Simulation summary

short-circuited TiN(111)/Hf0.5Zr0.5O2(001)/TiN(111) capacitor with a polar Pca2_1 film and Ti-terminated electrodes, 8 cation planes thick, ordered alloy, rock-salt TiN strained to fit the film, abrupt single-domain model, polarization counted from cubic fluorite, with 1 O added for each outermost cation at its top interface, polarized toward the top interface, planes counted from the interface that the polarization points away from by r²SCAN+rVV10 (remark: not checked against measurements) => layer-projected DOS at the Fermi energy, cation layer 1 0.21 per eV per cation, layer-projected DOS at the Fermi energy, cation layer 2 0.013 per eV per cation, layer-projected DOS at the Fermi energy, cation layer 3 0.0020 per eV per cation, layer-projected DOS at the Fermi energy, cation layer 4 0.00030 per eV per cation, layer-projected DOS at the Fermi energy, cation layer 5 0.00056 per eV per cation, layer-projected DOS at the Fermi energy, cation layer 6 0.0055 per eV per cation
the gas-phase reaction W(OEt)5 → W(OEt)4 + OEt by PBE0-D3(BJ) => W-O bond length to the leaving ligand in the reactant 1.938 Å, cumulative Wiberg-Mayer bond order of the leaving ligand to the remaining fragment 0.79, k_rel (relaxed force constant) of the bond undergoing dissociation 326 N/m, Σq_Bader over the atoms of the leaving ligand, reactant state -0.59 e, unrelaxed electronic dissociation energy 473 kJ mol⁻¹
a shorted capacitor of tetragonal (P4mm) PbTiO3 (001) between V(001) electrodes, 16 cation planes thick, ending in TiO2 below and PbO above, bcc V strained to fit the film, abrupt single-domain model by PBEsol on r²SCAN+rVV10 geometries (remark: not checked against measurements; the electrode is strained by up to 7.9%; carriers spilled into the film in r2SCAN+rVV10, so barriers and fields reflect a pinned band edge, not the interface; sensitive to the k-mesh; such voltages were far off in lab checks, mostly with the wrong sign) => built-in voltage V_bi (top minus bottom electron barrier, D = 0) 0.21 V
HCl-covered rutile TiO2(110) (3.5 HCl/nm², initially bare), 1.15 nm² cell by r²SCAN+rVV10 (remark: a rebuilt layer, which a real surface needn't reach; sensitive to the slab's thickness) => mean Bader charge before modification of surface Ti bonded to 1 Cl of the added atoms 2.33 e, post-modification mean Bader charge of surface Ti bound to 1 added Cl 2.33 e, starting mean length of the surviving Ti–O back bonds at surface Ti to which 1 added Cl will be bonded 1.958 Å, average backbond length to O after the modification for surface Ti bound to 1 of the added Cl (intact backbonds only) 1.951 Å
reaction Ti(N(CH3)2)* → Ti(CH3NCH2)* + H* on Al-terminated Al3Ti(110) by harmonic transition-state theory on RPBE//rev-vdW-DF2 (remark: the program warned about an electronic state; the barrier may be too low, as DFT didn't follow the whole path) => log10 of the forward rate constant in s⁻¹ at 200 °C 7.2, log10 of the forward rate constant in s⁻¹ at 300 °C 8.2, log10 of the forward rate constant in s⁻¹ at 400 °C 8.8
gaseous NMe2Pr, name: N,N-dimethylpropylamine by binary-encounter-Bethe (BEB) theory on Hartree-Fock orbitals with an ωB97M-V threshold (remark: not checked against measurements) => Maxwellian electron-impact ionization rate coefficient at T_e = 2 eV 4e-16 m³/s, Maxwellian electron-impact ionization rate coefficient at T_e = 3 eV 2.9e-15 m³/s, Maxwellian electron-impact ionization rate coefficient at T_e = 5 eV 1.9e-14 m³/s, Maxwellian electron-impact ionization rate coefficient at T_e = 10 eV 1e-13 m³/s
pair of neutral He and Sr atoms in vacuum, lowest electronic state found, relative to the separate atoms by scalar-relativistic CCSD(T) (remark: not checked against measurements) => interaction energy at a separation of 2.2 Å 0.653 eV, interaction energy at a separation of 2.4 Å 0.463 eV, interaction energy at a separation of 2.6 Å 0.342 eV, interaction energy at a separation of 2.8 Å 0.254 eV, interaction energy at a separation of 3 Å 0.187 eV, interaction energy at a separation of 3.25 Å 0.123 eV
5-layer stack of MoS2 in AbA BcB CbC BcB CbC stacking, sites lettered from the bottom, anions in capitals by DFT-LDA (remark: not checked against measurements) => Δz between the facing atomic planes of layers 1 and 2 (bottom layer = 1) 2.894 Å, Δz between the facing atomic planes of layers 2 and 3 (bottom layer = 1) 2.928 Å, Δz between the facing atomic planes of layers 3 and 4 (bottom layer = 1) 2.929 Å, Δz between the facing atomic planes of layers 4 and 5 (bottom layer = 1) 2.925 Å
hydrogen-passivated Si(100)-2×1 surface with one hydrogen atom on each dimer atom, etch step (*Si)2(*SiH)SnF + HF(g) → (*Si)2SnF2 + *SiH2 (HF breaking the Sn-Si dimer bond; Sn in place of the reacting Si atom), 1.18 nm² cell by transition-state theory on r²SCAN+rVV10 (remark: this method missed its lab check on barriers) => log10(r/s⁻¹) for barrier crossing per vacant site from the gas at 1 Torr and 250 °C -3.0, log10(r/s⁻¹) for barrier crossing per vacant site from the gas at 1 Torr and 600 °C -0.5, log10(k/s⁻¹) for barrier crossing from the adsorbed state at 25 °C -7.8, log10(k/s⁻¹) for barrier crossing from the adsorbed state at 250 °C 1.1, log10(k/s⁻¹) for barrier crossing from the adsorbed state at 600 °C 5.9
polar o-phase (Pca21) Hf0.5Zr0.5O2 (101) film with 16 layers of metal ions and vacuum on both sides, polar axis c, Hf and Zr in alternate planes, bare by LDA on r²SCAN+rVV10 geometries (remark: not checked against measurements; unsure, as the film's gap is nearly or fully closed in r2SCAN+rVV10; includes the effect of the field from its faces' net charge; it may have no barrier to the lower form; only metastable) => surface excess energy per unit area relative to the parent crystal, averaged over both sides 2.307 J/m2, excess energy over the monoclinic bulk crystal (space group P21/c) 374.5 meV per cation
gas-phase dissociation TiEt⁺ (rearranged) → Ti + C2H5⁺ by ωB97M-V//ωB97X-D3(BJ) (remark: not checked against measurements; a ground state's spin is unsure) => fragmentation energy at 0 K 3.94 eV
a-Al2O3 (7.2 OH/nm²) after the reaction O-H* + Ru(EtCp)2 → O-Ru(EtCp)* + EtCpH, reaction Ru(EtCp)* + H2 → RuH(EtCp)* + H* (with that H on an atom that held the fragment), 1.11 nm² cell by optB88-vdW//r²SCAN+rVV10 (remark: not checked against measurements; one patch of a glass that a learned potential made; the slab has a lower form) => E_TS relative to the separated reactants 0.69 eV, energy of the adsorbed products relative to the separated reactants 0.26 eV
a-Si3N4 with an areal density of 4.3 per nm² for NH2 and 4.3 per nm² for NH, reaction [C4H11O3Si]* + Ru(tmm)(CO)3 → [C4H11O3Si]Ru(tmm)(CO)2* + CO (Ru(tmm)(CO)3 = tricarbonyl(trimethylenemethane)ruthenium) at a full inhibitor layer of butyltrihydroxysilane (bound by Si(nBu)(OH)3 + NH2* → SiC4H11O3* + NH3; 3.4 per nm²), 1.16 nm² cell by r²SCAN+rVV10 (remark: one patch of a glass that a learned potential made; the slab has a lower form) => TS bond length of the reacting Ru–O pair 2.69 Å, TS bond length of the reacting Ru–C pair 2.59 Å
4H-SiC (P63mc), interstitial Ti, 4H polytype, charge 0, spin 1, about Cs symmetry, nucleus: Si with 4 C at 1.87 to 1.98 Å and 1 Ti at 2.40 Å, 2.4 Å from the atom with the most spin by r²SCAN on HSE06 geometries (remark: the ground state is unsure) => local spin population from Voronoi analysis 0.046 electrons
amorphous gallium-zinc oxide (2:1 Ga:Zn), Zn atom (bonded to 4 O at 1.88 to 1.99 Å), defect-free, quenched sample 1 by LAK on r²SCAN geometries (remark: such values missed their lab check; a learned potential made the glass) => C_Q (e²qQ/h) of ⁶⁷Zn 14.3 MHz
gas-phase reaction AlH2(acac) → AlH2 + acac, acac: acetylacetonate by CCSD(T)//PBE0-D3(BJ) (remark: not checked against measurements) => Δ_rH(298 K) 571.2 kJ mol⁻¹
low-density non-crystalline InGaZnO4 (mass density 4.75 g/cm³), O atom (neighbours Ga at 1.87 Å (which has 4 O), Ga at 1.88 Å (4 O), Zn at 1.91 Å (4 O)), defect-free, quenched sample 5 by HSE06 ΔSCF on r²SCAN geometries (remark: not checked against measurements; a learned potential made the glass) => O 1s core-level binding energy shift relative to the O average in the defect-free film 0.85 eV
Ta2N (P-31m, trigonal), O at a vacancy trap on the Ta sublattice, O next to 5 Ta and 2 N by r2SCAN meta-GGA (remark: not checked against measurements) => vacancy trapping energy of interstitial oxygen neglecting zero-point energy (positive when trapping is favorable) 1.54 eV, vacancy trapping energy of interstitial oxygen with zero-point correction (positive when trapping is favorable) 1.53 eV
Si dangling bond with three Si back-bonds in the near-interface region of Si(001) covered by Si2N2O, 1.0 Å into the Si from interface 2, total charge 0, reaction: Si-H → H in one of that atom's back bonds by HISS + transition-state theory with a kT/h prefactor (remark: one path at one site in one model; the same calculation in HSE06 missed its lab check) => common logarithm of the forward rate coefficient in s⁻¹, with zero-point correction, at 125 °C -9.6, common logarithm of the forward rate coefficient in s⁻¹, with zero-point correction, at 400 °C -0.2, base-10 logarithm of the reverse rate constant (s⁻¹) including zero-point energy at 125 °C 9.1, base-10 logarithm of the reverse rate constant (s⁻¹) including zero-point energy at 400 °C 10.9
gas-phase ligand exchange Pt(CH3)2(cod) + AlH3 → PtH(CH3)(cod) + AlH2(CH3), cod: 1,5-cyclooctadiene by ωB97X-D3(BJ) => interatomic distance R(Pt-H) of the newly created bond in the first product 1.59 Å, MBO of the newly formed Pt–H bond in product 1 0.92, Hirshfeld charge q(Pt) in the first product 0.27 e, Al-C distance (new bond, second product) 1.95 Å, Mayer bond order (MBO) of the newly formed Al–C bond in the second product 1.07, Hirshfeld (stockholder) charge on the second product's Al atom 0.52 e
(Be, Ti)-codoped w-AlN with Be on 25% and Ti on 25% of cation sites, stress-free, one quasi-random Al24Be12Ti12N48 cell by DFT (PBEsol) (remark: the same calculation in r2SCAN+rVV10 missed its lab check) => basal-plane high-frequency permittivity ε_∞,11, 3 ∥ c 6.09, ε_∞ parallel to c 6.61
polar Pca2₁ phase of ZrO2 with 3.12 cat.% Ge, stress-free, one quasi-random Zr31GeO64 cell, uniform polarization reversal through the tetragonal structure by r²SCAN+rVV10 (remark: this method missed its lab check; real films switch at far lower fields) => intrinsic coercive field for forward switching, from the steepest slope of the energy path 7.8 MV/cm, backward-switching intrinsic E_c, from the steepest gradient of the energy–polarization path 7.8 MV/cm
1T-HfS2 (P-3m1), interstitial As by r²SCAN+rVV10 with HSE06 band edges (remark: a lower state may be missing; the guest may have taken a host atom's site; a charge may not be stable; a further charge may be stable) => maximum stable charge state 3 e
an isolated pair of neutral Na and Xe atoms, lowest electronic state found, relative to the separate atoms by scalar-relativistic MP2 (remark: not checked against measurements) => interaction energy at a separation of 2 Å 4.080 eV, interaction energy at a separation of 2.2 Å 2.138 eV, interaction energy at a separation of 2.4 Å 1.141 eV, interaction energy at a separation of 2.6 Å 0.632 eV, interaction energy at a separation of 2.8 Å 0.368 eV, interaction energy at a separation of 3 Å 0.226 eV